| Crystal | Space group | Case | Functional | Result |
|---|---|---|---|---|
| Ag16In7B8AsS32 | I-4 | (101) surface | r²SCAN | surface energy per unit area 0.39 J/m^2 |
| K2RuO4 | Pnma | - | HSE06 | theoretical E<sub>g</sub> (direct) 2.66 eV; theoretical E<sub>g</sub> (with SOC) 2.65 eV |
| orthorhombic BiGaS<sub>3</sub> | Ama2, #40 | (010) face | band alignment in G0W0 (on r²SCAN's bands) | quasiparticle ionisation energy (IE) from G_0W_0 7.16 eV; G0W0 electron affinity of the most stable surface 4.50 eV |
| ScAsO4 | P2/c | - | HSE06 | formation enthalpy -2.27 eV atom⁻¹ |
| tetragonal Hf<sub>3</sub>LiN<sub>4</sub> | I4/mmm, #139 | - | r²SCAN | ρ 11.17 g/cm3; formation energy with respect to competing phases 13 meV/atom; cohesive energy of the solid 6.79 eV atom⁻¹; density of states at the Fermi level 0.13 per eV per atom |
| orthorhombic CHf<sub>3</sub>N<sub>2</sub> | Immm, #71 | - | PBEsol | average volume per atom 11.7 Å³/atom |
| triclinic Ge<sub>8</sub>Mg<sub>15</sub>N<sub>32</sub>Si<sub>8</sub>Sn | P1, #1 | - | r²SCANh | average volume per atom 11.2 Å³/atom |
| monoclinic La<sub>2</sub>O<sub>9</sub>Si<sub>3</sub> | C2/c, #15 | - | HSE06 | magnetic moment per atom 0.00 μ_B/atom |